crystal	symmetry	method	remark	energy relative to the wurtzite structure [meV/atom]
CdS	P63/mmc	DFT-LDA	doubtful: it includes the strain energy of another functional's geometry	121.3